Compound	Space group	Theory	Largest atomic moment [μB]	Magnetisation [T]	Size of the spin polarisation at Fermi level [%]	Lead of parallel spins over the best other order [meV per magnetic atom]
Ni₄PdPt₃	P4/mmm, tetragonal	r2SCAN meta-GGA	0.96	0.57	65	40